1. WS3 (space group Pm-3m): GGA-PBEsol bulk elastic modulus 104 GPa
2. Ni2MgSn (space group Fm-3m): GGA-PBEsol bulk elastic modulus 129 GPa
3. ordered Hf0.25Zr0.75S2 (space group C2/c): MACE-MPA-0+D3(BJ) (machine-learned potential) bulk elastic modulus 85 GPa
4. AgCu6In5 (space group P3m1): MACE-MPA-0 (machine-learned potential) bulk elastic modulus 62 GPa
5. AgAlSSe (space group Cc): PET-OMat-S (machine-learned potential) bulk elastic modulus 57 GPa
6. PbB2GeO6 (space group R-3): MACE-MPA-0 (machine-learned potential) bulk elastic modulus 120 GPa
7. PtCoB2 (space group Pmn21): MACE-MPA-0 (machine-learned potential) bulk elastic modulus 197 GPa
8. Ta3CP2 (space group R32): GGA-PBE bulk elastic modulus 223 GPa
9. InGa4AlAs6 (space group R3): PET-OMat-S+D3(BJ) (machine-learned potential) bulk elastic modulus 64 GPa
10. ZrSe2 (space group Pca2_1): r2SCAN+D3(BJ) bulk elastic modulus 81 GPa
11. TlGa2P3 (space group I-4m2): GGA-PBE bulk elastic modulus 65 GPa
12. Cu (space group Fm-3m): PET-OMat-S (machine-learned potential) bulk elastic modulus 145 GPa; vs measured: bulk modulus 138 GPa (293 K)
13. FeCo2NiB2 (space group Cm): PET-OMat-S (machine-learned potential) bulk elastic modulus 254 GPa
14. AgAu3 (space group Pm-3m), using the CuAu3 cell parameters: EAM (force field) bulk elastic modulus 216 GPa
15. ordered ZnS0.5Se0.5 (space group P-4m2): PET-OMat-S+D3(BJ) (machine-learned potential) bulk elastic modulus 69 GPa
16. Fe2CoAu (space group P4/mmm): EAM (force field) (remark: doubtful: the cell is unstable against strain in DFT) bulk elastic modulus 182 GPa
17. LiY2Si2 (space group P4/mbm): GGA-PBE bulk elastic modulus 69 GPa
18. ordered Mg0.4Zn0.6O (space group Cm): rigid-ion Morse (force field) bulk elastic modulus 139 GPa
19. Mg3Zn4O7 (space group R3m): rigid-ion Morse (force field) bulk elastic modulus 138 GPa
20. PbSi3C4 (space group Cm): GFN1-xTB (tight binding) bulk elastic modulus 175 GPa
21. ordered YAl2.5In0.5 (space group I4/mmm): MACE-MPA-0 (machine-learned potential) bulk elastic modulus 68 GPa
22. In2AlAs3 (space group I-4m2): PBE+D3(BJ) bulk elastic modulus 59 GPa
23. rocksalt ZnS (space group Fm-3m): MACE-MPA-0 (machine-learned potential) bulk elastic modulus 84 GPa; vs measured: bulk modulus 85 GPa (high-pressure phase, extrapolated to zero pressure, diamond-anvil powder XRD)
24. VMn2Sn (space group Fm-3m): GGA-PBEsol bulk elastic modulus 213 GPa
25. wurtzite InP: PET-OMAD-S (machine-learned potential) bulk elastic modulus 64 GPa; vs measured: InP (cubic, F-43m): bulk modulus 71 GPa
26. CsCl-type RbI, at a pressure of 1 GPa: MACE-MPA-0+D3(BJ) (machine-learned potential) bulk elastic modulus 19 GPa; vs measured: RbI (CsCl structure, Pm-3m): bulk modulus 10.1 GPa (high-pressure phase, equation-of-state fit extrapolated to zero pressure, high-pressure X-ray diffraction)
27. MgSnN2 (space group P3m1), on the lattice of MgGeN2: GGA-PBE bulk elastic modulus 220 GPa
28. RbCdBr3 (space group Pm-3m): GGA-PBEsol bulk elastic modulus 30 GPa
29. B2 IrAl (space group Pm-3m): r²SCAN bulk elastic modulus 254 GPa
30. Ti2MoNiSi4 (space group Pm): MACE-MPA-0 (machine-learned potential) bulk elastic modulus 139 GPa
31. LuVGe4 (space group F222): SevenNet-0 (machine-learned potential) bulk elastic modulus 89 GPa
32. ordered Ga0.5Al0.5As0.5Sb0.5 (space group R3m): rev-vdW-DF2 bulk elastic modulus 53 GPa